{"formula": "ordered Si0.5Ge0.25Sn0.25", "sg": "P3m1, no. 156", "case": "-3% equibiaxial strain in (10-10), other strain components zero", "xc": "PBEsol", "density of states within about 0.2 eV of the Fermi level [states/eV per atom]": 0.155, "mean Fermi velocity [10⁵ m/s]": 4.378, "Drude plasma energy (mean over directions) [eV]": 1.868, "resistivity times mean free path, ρλ (mean over directions) [10⁻¹⁶ Ω m²]": 64.31, "energy relative to the unstrained cell [meV/atom]": 23.72, "mean in-plane stress, positive in tension [GPa]": -5.673}
{"formula": "Pt-Zn-Al compound PtZn2Al", "sg": "Pmmn, no. 59", "xc": "PET-OMAD-S (machine-learned potential)", "shear modulus (Hill average) [GPa]": 47.02, "Young's modulus (Hill average) [GPa]": 126.1, "Poisson's ratio (Hill average)": 0.341, "longitudinal speed of sound in a polycrystal [km/s]": 4.324, "transverse speed of sound in a polycrystal [km/s]": 2.127, "elastic Debye temperature [K]": 294.4}
{"formula": "Ba3Bi2O5Se", "sg": "P4/mmm, no. 123", "xc": "evGW@r2SCAN", "theoretical band gap [eV]": 0.7}
{"formula": "β-Si3N4", "measured": "Si3N4 (γ, spinel, Fd-3m): band gap = 5.05 eV (direct)", "xc": "HSE06", "theoretical band gap [eV]": 5.8}
{"formula": "L10 NiFe", "sg": "P4/mmm, no. 123", "case": "+1.5% [100] uniaxial strain", "xc": "MACE-MPA-0 (machine-learned potential)", "remark": "without LO-TO splitting", "highest zone-center phonon frequency [cm⁻¹]": 247}
{"formula": "Ag-Pt-Zn compound Ag2Pt3Zn", "sg": "P4/mmm, no. 123", "xc": "PET-OMat-S (machine-learned potential)", "remark": "without LO-TO splitting", "highest zone-center phonon frequency [cm⁻¹]": 207}
{"formula": "NaScAg2Cl6 (sodium scandium silver chloride)", "sg": "R3, no. 146", "case": "+1.5% equibiaxial strain in (0001), other strain components zero", "xc": "HSE06", "theoretical smallest direct gap [eV]": 4.452}
{"formula": "Pd-Bi compound PdBi2", "sg": "Pa-3, no. 205", "measured": "PdBi2 (α, C2/m): band gap = 0 eV (a metal, no gap)", "xc": "HSE12", "theoretical band gap [eV]": 0.0}
{"formula": "CaSnO3 (calcium tin oxide)", "sg": "R-3, no. 148", "case": "-2% [11-20] uniaxial strain", "xc": "PBEsol", "theoretical smallest direct gap [eV]": 3.381}
{"formula": "Ba2LuPO6", "sg": "Fm-3m, no. 225", "case": "-0.8% equibiaxial strain in (001)", "xc": "optPBE-vdW", "remark": "without LO-TO splitting", "highest zone-center phonon frequency [cm⁻¹]": 728}
{"formula": "Ti-Mn-Au compound Ti3MnAu8", "sg": "Immm, no. 71", "xc": "PBEsol", "remark": "doubtful: it relaxed to a cell whose proportions differ from the given one's by over 8%", "volume [Å³ per atom]": 16}
{"formula": "KRhSe2", "sg": "R-3m", "xc": "PET-OMat-S (machine-learned potential)", "elastic constant C44 [GPa]": 25.10, "Poisson's ratio (Hill average)": 0.264, "longitudinal speed of sound in a polycrystal [km/s]": 4.065, "transverse speed of sound in a polycrystal [km/s]": 2.302, "elastic Debye temperature [K]": 266.4}
{"formula": "La-Al compound LaAl", "sg": "Pm-3m, no. 221", "case": "in the YAl lattice", "xc": "GAM", "density of states within about 0.2 eV of the Fermi level [states/eV per atom]": 0.453, "mean Fermi velocity [10⁵ m/s]": 3.988}
{"formula": "CsHSe", "sg": "I4mm, no. 107", "xc": "vdW-DF2", "mean electron effective mass [electron masses]": 0.35}
{"formula": "Mn8N (manganese nitride)", "sg": "Fm-3m, no. 225", "xc": "MACE-MPA-0 (machine-learned potential)", "lowest optical phonon at the zone centre (negative if imaginary) [cm⁻¹]": 67.73}
{"formula": "Al3P2As", "sg": "Imm2, no. 44", "xc": "PET-OMAD-S (machine-learned potential)", "volume [Å³ per atom]": 21}
{"formula": "Ca3AlO (calcium aluminum oxide)", "sg": "Pm-3m, no. 221", "case": "+1% [110] uniaxial strain", "xc": "PBEsol", "remark": "doubtful: the k-mesh, or the interpolation on it, may be too coarse", "energy relative to the unstrained cell [meV/atom]": 0.618, "uniaxial stress, positive in tension [GPa]": 0.893}
{"formula": "BeCdSSe", "sg": "Pmm2, no. 25", "xc": "HSE06", "theoretical smallest direct gap [eV]": 2.538, "hole mass (harmonic mean over directions) [m_e]": 0.406}
{"formula": "W-Pt-Cu compound WPt2Cu", "sg": "P4/mmm, no. 123", "case": "+1.5% equibiaxial strain in (100), other strain components zero", "xc": "EAM (force field)", "energy relative to the unstrained cell [meV/atom]": 8.383, "mean in-plane stress, positive in tension [GPa]": 5.852}
{"formula": "Zn2P (zinc phosphide)", "sg": "Fm-3m, no. 225", "xc": "r2SCAN", "lowest optical phonon at the zone centre (negative if imaginary) [cm⁻¹]": 113.2}
{"formula": "ordered Hf0.75Ti0.25N", "sg": "P4/mmm, no. 123", "xc": "HSE06", "density of states within about 0.2 eV of the Fermi level [states/eV per atom]": 0.319}
{"formula": "Zr-Ru-In compound Zr2RuIn", "sg": "P4/mmm, no. 123", "case": "at a pressure of 16 GPa", "xc": "r2SCAN", "density of states within about 0.2 eV of the Fermi level [states/eV per atom]": 0.707, "mean Fermi velocity [10⁵ m/s]": 3.062}
{"formula": "ZrTaGe2Si2", "sg": "C2/m, no. 12", "xc": "PET-OMAD-S (machine-learned potential)", "shear modulus (Hill average) [GPa]": 61.35, "Young's modulus (Hill average) [GPa]": 158.7, "Poisson's ratio (Hill average)": 0.294, "longitudinal speed of sound in a polycrystal [km/s]": 5.092, "transverse speed of sound in a polycrystal [km/s]": 2.752, "elastic Debye temperature [K]": 361.5}
{"formula": "Na4H2O2BrCl", "sg": "Pm, no. 6", "case": "-2% [010] uniaxial strain", "xc": "HSE06+BSE", "binding energy of the lowest direct exciton [eV]": 0.789, "energy of the lowest bright exciton [eV]": 3.972, "refractive index at 589 nm with excitons": 1.769}